Compound; Space group; System; Functional; Remark; Result
gaseous Ta(OH); -; name: hydroxotantalum; binary-encounter-Bethe (BEB) theory on Hartree-Fock orbitals with an ωB97M-V threshold; "not checked against measurements; Hartree-Fock's electronic state may differ from DFT's"; "8 eV total electron ionisation (EI) cross-section 0.297 Å²; 10 eV total electron ionisation (EI) cross-section 1.29 Å²; 12 eV total electron ionisation (EI) cross-section 2.31 Å²; 15 eV total electron ionisation (EI) cross-section 3.49 Å²; 20 eV total electron ionisation (EI) cross-section 5.06 Å²; 30 eV total electron ionisation (EI) cross-section 6.79 Å²"
single Zn atom on freestanding monolayer 1H-WS2 with one W and three adjacent S atoms removed from the upper face; -; -; HSE06+rVV10 on r2SCAN+rVV10 geometries; "not checked against measurements; leaving the opening costs more"; "E_a for penetration of the sheet from above, from the landing site 0.15 eV; penetration barrier from below, relative to the landing site 0.07 eV"
clean Si0.25Ge0.75(001)-2×1; -; band of the Si-H stretch of SiH bonded to two Cl and Si (one mode per cell) at the reacting site after the step SiH2Cl2(g) → SiHCl2* + H* (at the two atoms of one dimer (bare Si and bare Si)), 2.5 nm² cell; rev-vdW-DF2; the product may have lower forms; d_avg of the bonds involved in the stretching mode 1.494 Å
non-crystalline ZrO2; -; reaction Zr-O + NH3 → Zr-NH2 + H-O of one molecule with one Zr-O bond, initial state with the molecule next to one typical site: 2.02 Å bond, target Zr with 7 O neighbors, leaving O with 3 Zr neighbors, angles to the bond 107° and 145°; r2SCAN+rVV10; "a learned potential made the glass; other bonds change too"; "q_Bader(attacked Zr) 2.66 e; QTAIM charge of the leaving O atom -1.30 e; partial charge (Bader) on the molecule's N -1.48 e; Bader charge q(H) of the transferred atom 0.48 e"
trivalent silicon defect bonded to three oxygen atoms near the interface of SiO2 on the polar faces of 4H-SiC; -; 4.6 Å into the amorphous SiO2 from interface 1, the Si face, (0001), of 4H-SiC against SiO2, total charge 0, reaction: Si• + NH3 → Si-NH2 + H; HSE06 + transition-state theory with a kT/h prefactor; "one path at one site in one model; the bonds that change differ from those named; not checked against measurements"; "base-10 logarithm of the reverse rate constant (s⁻¹) including zero-point energy at 125 °C 5.4; base-10 logarithm of the reverse rate constant (s⁻¹) including zero-point energy at 400 °C 8.7"
gas-phase dissociative electron attachment e⁻ + InH(NMe2)2 → InH(NMe2)⁻ + NMe2; -; -; B2GP-PLYP-D3(BJ)//ωB97X-D3(BJ); not checked against measurements; 0 K thermochemical limit for the reaction 0.89 eV
initially clean Si(100)-p(2×2) (asymmetric dimers) with 10.2 F/nm² added; -; recoil ejection of F from the surface, T = 0 K, cell area A = 1.18 nm², E_recoil = 6.874 eV, outward and ⊥ surface, outermost F bound to 1 surface Si, single trajectory; r2SCAN molecular dynamics; -; "magnetic moment from the spin density inside the F's atomic spheres at a simulation time of 6.77 fs 0.00 μB; magnetic moment from the spin density inside the F's atomic spheres at a simulation time of 15.04 fs 0.00 μB; magnetic moment from the spin density inside the F's atomic spheres at a simulation time of 25.81 fs 0.39 μB; magnetic moment from the spin density inside the F's atomic spheres at a simulation time of 37.34 fs 0.54 μB; magnetic moment from the spin density inside the F's atomic spheres at a simulation time of 54.46 fs 0.59 μB"
wurtzite AlN; P63mc; Mg on Al's site next to O on N's site, in its lowest form at each charge; HSE06; not checked against measurements; "ΔE^f (q = 0, hydrostatic, ΔV/V_0 = -1.5%) 61 meV; ΔE^f (q = 0, hydrostatic, ΔV/V_0 = +1.5%) -62 meV; formation energy at -2% (001) biaxial strain relative to the unstrained crystal, q = 0 148 meV; formation energy at +2% (001) biaxial strain relative to the unstrained crystal, q = 0 -179 meV; formation enthalpy change of the defect in charge state 0 with uniaxial loading along [100] to -1% strain, preferred orientation 22 meV; formation enthalpy change of the defect in charge state 0 with uniaxial loading along [100] to +1% strain, preferred orientation -34 meV"
zinc telluride; -; W substitutional on Zn; HSE06; -; "d_NN(W–Te) at q = +2 2.63 Å; tungsten displacement from the lattice site in the +2 charge state 0.08 Å; d_NN(W–Te) at q = +1 2.67 Å; tungsten displacement from the lattice site in the +1 charge state 0.11 Å; d_NN(W–Te) at q = 0 2.70 Å; tungsten displacement from the lattice site in the 0 charge state 0.03 Å"
elementary step Al(N(CH3)2)F2* → F* + Al(N(CH3)2)F* on the Al termination of RuAl(100); -; -; harmonic transition-state theory on optB88-vdW//rev-vdW-DF2; the same calculation in rev-vdW-DF2 missed its lab check on barriers; "log10 of the forward rate coefficient in s⁻¹ at 200 °C 1.5; log10 of the forward rate coefficient in s⁻¹ at 300 °C 3.5; log10 of the forward rate coefficient in s⁻¹ at 400 °C 4.8; log10(k_rev/s⁻¹) at 300 °C, per site at unit coverages 8.8; log10 of the reactive uptake coefficient per gas-surface collision at T = 300 °C 0.0"
Ta(NtBu)(NEt2)3 adsorbed on fluorinated α-Al2O3(0001), with 15.3 bridging F per nm²; -; not dissociated, surface concentration 0.73E14 cm-2; r2SCAN+rVV10; -; "adsorbate charge state from Bader charge analysis (net charge, electron gain negative) 0.05 e; adsorption-induced vacuum level shift -0.06 eV"
amorphous multicomponent oxide with In, Ga and Zn cations in a mole ratio of 1:2:1; -; O atom (bonded to 3 Ga at 1.88 to 1.90 Å), melt-quench model no. 4, without defects; HSE06 on r2SCAN geometries; "such values missed their lab check; a learned potential made the glass"; nuclear quadrupole coupling constant C_Q of ¹⁷O 4.70 MHz